Q: What does RPBE//r2SCAN+rVV10 give for the reaction PH2* + H* → PH* + H2(g) (elimination from an adsorbed fragment; the group's H leaves with the other site's H, and its P atom bonds to that site) at neighbouring atoms of two dimers in one row (Ge-PH2 and Ge-H) on Si(001)-(2×1) with all other surface sites capped by H (surface cell area 2.36 nm²) (remark: not checked against measurements)?
A: The E_rxn to fully separated products is 1.11 eV, the surface reaction energy excluding product desorption is 1.13 eV and the E_des (product) is -0.02 eV.

Task: estimate the DD-PBE0 result for Cl on O's site in amorphous In-Ga oxide (In:Ga = 3:1) (at an O site originally bonded to Ga at 1.97 Å, In at 2.12 Å, In at 2.19 Å, In at 2.32 Å) (remark: a learned potential made the glass; not checked against measurements; one site in one model; includes a lasting rearrangement of the glass).
Answer: transition level ε(+/−) measured down from the CBM -0.50 eV

Q: What does HSE06 hybrid DFT give for interstitial hafnium in baddeleyite-type HfO2 (charge -1, spin 1/2, about C1 symmetry, nucleus: Hf with 6 O at 2.11 to 2.50 Å and 3 Hf at 2.61 to 2.84 Å, part of the defect and with the most spin)?
A: The net unpaired spin inside the atomic Voronoi polyhedron is 0.231 electrons, the spin-up minus spin-down s occupation in the atom's PAW sphere is 0.004 electrons, the spin-up minus spin-down p occupation in the atom's PAW sphere is 0.016 electrons and the d-projected spin magnetization within the atom's PAW sphere is 0.131 electrons.

Task: estimate the ωB97M-V//r2SCAN+rVV10 result for the reaction O-H* + SiH3(NiPr2) → O-SiH2(NiPr2)* + H2 (SiH3(NiPr2) = (diisopropylamino)silane) on amorphous SiO2 with 4.1 OH per nm² (1.45 nm² cell) (remark: not checked against measurements; one patch of a glass that a learned potential made; the slab has a lower form).
Answer: energy of the separated products relative to the separated reactants -1.58 eV and energy of the separated products relative to the separated reactants, with surface annealing -1.68 eV

Task: estimate the HSE06 hybrid DFT result for ruthenium replacing zirconium in ZrO2 (Pca21) (chemical potentials referenced to the elemental phases) (remark: a hybrid suits this metal reservoir poorly; not checked against measurements).
Answer: energy of defect formation with the Fermi level at the gap centre 8.76 eV, stable charge state q at midgap EF -1 e, energy of formation for net charge +3 with the electron chemical potential at the VBM 5.86 eV, energy of formation for net charge +2 with the electron chemical potential at the VBM 6.00 eV, energy of formation for net charge +1 with the electron chemical potential at the VBM 6.82 eV and energy of formation for net charge 0 with the electron chemical potential at the VBM 8.80 eV

Task: estimate the PBE0-D3(BJ)//ωB97X-D3(BJ) result for the gas-phase reaction MoF6 + SiH3NHSiH3 → Mo(N(SiH3)2)F5 + HF (second reactant: a molecular model of an imide bridge; surface modeled: silicon nitride) (remark: not checked against measurements).
Answer: enthalpy of the singlet transition state relative to the separated reactants at 298 K 77.6 kJ/mol

Q: What does r2SCAN meta-GGA give for vacancy-assisted platinum migration in WSi2 (I4/mmm) (on the W sublattice, in a pair with one W vacancy)?
A: The net atomic charge of Pt from Bader analysis, lowest-energy state is -1.28 e, the local magnetic moment on Pt in the most stable configuration is 0.0 μB, the relaxation volume Ω_rel of the lowest-energy state is -0.2 Å^3, the shortest Pt-Si distance in the lowest-energy state is 2.50 Å and the shortest Pt-W distance in the lowest-energy state is 3.07 Å.

Q: What does r2SCAN-D4//ωB97X-D3(BJ) give for the reactant complex (RC) for the insertion reaction ScCl3 + SiF2 → Sc(SiClF2)Cl2 in the gas phase (spin multiplicity 1) (remark: not checked against measurements)?
A: The H − H(separated reactants) at 298 K is -114.2 kJ/mol.

Task: estimate the r2SCAN meta-GGA result for a Ga atom (bonded to 4 O; 3.32 Å from the defect) at an O vacancy holding two H (charge 0; as two H on metals; the missing O was bonded to 1 In and 2 Ga; nearest metals Ga at 1.9 Å, Ga at 2.0 Å, In at 2.2 Å, In at 3.5 Å and Ga at 3.7 Å) in a-In-Ga-O (cation ratio In:Ga = 1:1) (remark: not checked against measurements; a learned potential made the glass; with the core hole its sign may differ).
Answer: Ga 1s binding energy shift without final-state effects, relative to the Ga average in the defect-free film 0.18 eV and ΔEB(Ga 1s, initial state) with respect to the same site in the defect-free cell 0.01 eV

Q: What does PBEsol ΔSCF on HSE06 geometries give for an O atom (bonded to 1 Si at 1.64 Å and 1 As at 1.80 Å with an angle of 134°; bonded to the added As; 1.9 Å into the amorphous SiO2 from the interface) at a Si dangling bond (backed by three O) with As in place of the Si (charge 0; 3.0 Å into the amorphous SiO2 from the interface) in a stack of (001)Si/SiO2 structure (remark: atoms' shifts narrowly missed their lab check; one small model of the interface)?
A: The O 1s core-level shift with respect to the mean binding energy in the interior of a-SiO2 without the defect is -1.14 eV, the O 1s initial-state shift with respect to the average binding energy in the interior of the amorphous SiO2 without the defect is 0.02 eV and the final-state contribution to the O 1s core-level shift relative to the mean line inside defect-free amorphous SiO2 is -1.16 eV.

Task: estimate the harmonic transition-state theory on r2SCAN+rVV10//rev-vdW-DF2 result for the reaction Ta(Cp)* + H* → Ta* + CpH* on Si-terminated TaSi2(10-12) (remark: the same calculation in rev-vdW-DF2 missed its lab check on barriers; the saddle is only one stage's, and another may be higher; DFT didn't follow the whole path).
Answer: log10 of the forward rate constant in s⁻¹ at 200 °C, per site at unit coverages -33.6, log10 of the forward rate constant in s⁻¹ at 300 °C, per site at unit coverages -25.6, log10 of the forward rate constant in s⁻¹ at 400 °C, per site at unit coverages -20.0 and log10 of the site-normalized backward rate constant in s⁻¹ at unit coverages, 300 °C -1.4

Q: What does LAK on r2SCAN geometries give for an In atom (bonded to 4 O and 1 H; to 6 O without the defect; 2.10 Å from the defect) at an O vacancy holding one H (charge +1; as H on metal; the missing O was bonded to 2 In and 1 Ga; nearest metals In at 2.1 Å, In at 2.4 Å, Zn at 2.6 Å, Ga at 2.7 Å and Zn at 3.1 Å) in amorphous 2:1:1 indium-gallium-zinc oxide (remark: such values missed their lab check, which had only other elements; a learned potential made the glass)?
A: The ¹¹⁵In quadrupolar coupling constant C_Q is -203 MHz.